Calculated properties

rev-vdW-DF2 gives HI adsorbed on Ni-terminated δ-Ni2Si(100) (axes b < a < c) a shortest bond from adsorbate I to surface Ni of 2.53 Å and a I-H bond length within the adsorbate of 1.65 Å.